First-principles data

| formula | system | functional | remark | Bader charge on the reacting Cu atom in the transition state [e] | Bader charge on the reacting C atom in the transition state [e] | Bader charge on the reacting H atom in the transition state [e] |
|---|---|---|---|---|---|---|
| bare Cu(111) | reaction Ru(EtCp)(dmpd) → C14H19Ru* + H* (by C-H scission; Ru(EtCp)(dmpd) = (2,4-dimethylpentadienyl)(ethylcyclopentadienyl)ruthenium) at a full inhibitor layer of acetylacetone (enol) (bound by Hacac → C5H7O2* + ½ H2; 2.7 per nm²), less one molecule per cell,, 1.48 nm² cell | r²SCAN+rVV10 | the inhibitors move aside, over an unknown barrier | 0.21 | -0.30 | -0.08 |